crystal  space group  system  theory  atomic volume [Å^3/atom]
CsSrBr3  P1  at 2 GPa  DFT-LDA  35.9
Zn4SSe3  Cm  -  GGA-PBE  22.7
Ba$_2$F$_3$N$_3$Ru$_2$  Fmm2  +1.6% uniaxial strain along [100]  GGA-PBE  19.6
IrRhAl$_2$ intermetallic  P4/mmm  -  GGA-PBE  13.6
lithium copper indium sulfide (LiCuInS$_3$)  Imm2  -  PET-OMAD-S (machine-learned potential)  18.3
HgMg$_2$SeTe$_2$  I$\bar{4}$m2  +2.4% biaxial strain in the (001) plane  GGA-PBEsol  31.4
MnFeCo$_3$Ni$_3$ intermetallic  P$\bar{4}$m2  at 6 GPa  MEAM (force field)  11.0
GeSi$_3$  P3m1  -1.2% biaxial strain in the (0001) plane  GFN1-xTB (tight binding)  22.2